DFT results

[r2SCAN+rVV10] Si(100)-(2×1), with one OH and one H on each dimer, and every OH on the same side of the row, reaction O-H* + SiCl4 → O-SiCl3* + HCl (first ligand exchange), 1.18 nm² cell (remark: so low a frequency is only rough): lower bound for the imaginary frequency ν‡ at the saddle point = 95 cm-1
[r2SCAN+rVV10] hydroxylated α-cristobalite SiO2(101) surface with a single-silanol density of 4.9 OH/nm², etch step (*O)2Si(OH)2 + H2O(g) + H2O(g) → (*O)Si(OH)3 + *OH + H2O(g) (H2O breaking the Si-O back bond, with a second H2O as the proton's relay; once the site has reacted with 1 H2O), lateral cell area of 1.63 nm²: lower bound on ν‡, the imaginary frequency at the saddle point = 245 cm-1
[r2SCAN+rVV10] amorphous Si3N4 with 4.3 NH2 and 4.3 NH per nm², reaction C2H2N3* + H2 → triazole + H* at a full inhibitor layer of 1,2,4-triazole (bound by triazole + NH2* → C2H2N3* + NH3; 3.4 per nm²), 1.16 nm² cell (remark: one patch of a glass that a learned potential made; the slab has a lower form): lower bound on the magnitude of the imaginary vibrational frequency at the transition state = 133 cm-1, ΔE_ZPE of the transition state with respect to the isolated reactants = -0.03 eV